Within DFT (LDA), a neutral bromine-site vacancy (V_{Br}) (5-fold site) in SnNa2Br4 in Cmmm, no. 65 (28-atom supercell) is found to have a net spin moment of the cell of 1 μB and a largest spin moment on one atom of 0.656 μB.

Within PBEsol0, a substitutional lutetium impurity at the strontium site (Lu_{Sr}) in tetragonal TiSrO3 (site fraction 1/8) (remark: doubtful) is found to have a net spin moment of the cell of 0.500 μB and a largest spin moment on one atom of 0.067 μB.